Q: What does scalar-relativistic r²SCAN give for a two-atom system of uncharged Zn and Sr in free space (unrestricted formalism, lowest electronic state obtained)?
A: The expectation value of the total spin-squared operator S² at r = 0.6 Å is 6.01, the expectation value of the total spin-squared operator S² at r = 0.7 Å is 2.02, the expectation value of the total spin-squared operator S² at r = 0.8 Å is 2.01, the expectation value of the total spin-squared operator S² at r = 0.9 Å is 2.01, the expectation value of the total spin-squared operator S² at r = 1 Å is 2.01 and the expectation value of the total spin-squared operator S² at r = 1.1 Å is 2.01.

Task: estimate the scalar-relativistic r²SCAN result for a two-atom system of uncharged Si and Ge in free space (unrestricted formalism, lowest electronic state obtained).
Answer: expectation value of the total spin-squared operator S² at r = 0.2 Å 2.00, expectation value of the total spin-squared operator S² at r = 0.25 Å 2.00, expectation value of the total spin-squared operator S² at r = 0.3 Å 2.01, expectation value of the total spin-squared operator S² at r = 0.35 Å 2.01, expectation value of the total spin-squared operator S² at r = 0.4 Å 2.00 and expectation value of the total spin-squared operator S² at r = 0.45 Å 0.00